First-principles data

Task: estimate the r2SCAN+rVV10 result for an O atom (bonded to C; one of 6 alike) of intact adsorbed dicobalt hexacarbonyl tert-butylacetylene on clean Cu(111) surface (coverage 0.67 per nm²) (remark: partly dissociated, with a bond stretched by over 18%).
Answer: oxygen–carbon bond length 1.17 Å and vertical distance above the highest heavy atom of the adsorbate-free surface 2.7 Å

Task: estimate the r2SCAN+rVV10 result for an O atom (bonded to C and Si, and to Hf of the surface) of intact adsorbed SiMe3(OMe) on monoclinic HfO2 (-111) surface after fluorination (18.3 × 10¹⁴ F atoms/cm²) (coverage 0.76 per nm²) (remark: the surface is metastable, as it has a lower form; a bond of the surface opens).
Answer: oxygen–carbon bond length 1.47 Å, oxygen–silicon bond length 1.78 Å, O(adsorbate)-Hf(surface) bond distance 2.15 Å and vertical distance above the highest heavy atom of the adsorbate-free surface 1.1 Å